Computed values

Compound & Space group & Theory & Elastic Debye temperature θ$_D$ [K] \\
\hline
orthorhombic Mo1 Ta1 V4 & Cmmm & PBEsol & 358.8 \\